DFT results

We ran r2SCAN with spin–orbit coupling on magnesium mercury selenide (MgHg4Se5) (space group I-4m2) (remark: The undoped crystal's own electrons and holes change the coefficient by 10 μV/K or more up to 10¹⁹ per cm³ at 300 K, up to 10²⁰ at 600 K and up to 10²⁰ at 900 K, and the second set's often at heavier doping and lower temperature too. Those values, of which some even have their sign reversed, hang on the gap, and on giving electrons and holes the same relaxation time. r2SCAN can close a real gap. HSE06 gives these bands a gap of 0.32 eV) and found that its Seebeck tensor component Saa at 300 K without doping is -70 μV K⁻¹, its Seebeck tensor component Saa at 600 K without doping is -64 μV K⁻¹, its Seebeck tensor component Saa at 900 K without doping is -61 μV K⁻¹, its undoped c-axis Seebeck coefficient at 300 K is -93 μV K⁻¹, its undoped c-axis Seebeck coefficient at 600 K is -106 μV K⁻¹ and its undoped c-axis Seebeck coefficient at 900 K is -109 μV K⁻¹.